Computed values

According to ωB97M-V//r2SCAN+rVV10, the reaction BCl3 → BCl2* + Cl* (dissociative adsorption) on bare (0001) surface of α-Al<sub>2</sub>O<sub>3</sub> (1.37 nm² cell) (remark: not checked against measurements; the product has a lower form) has a reaction energy (from the separated reactants to the product) of -2.19 eV. According to rev-vdW-DF2, chlorine-assisted activation HI* + Cl* → HCl* + I* on Ir(111) precovered with 7.8 Cl per nm² (1.03 nm² cell) (remark: not checked against measurements; the layer rearranges into a higher form than its reference, and a lower one may exist; the search may have missed a lower arrangement of the layer) has a reaction energy (each species adsorbed separately) of -0.79 eV.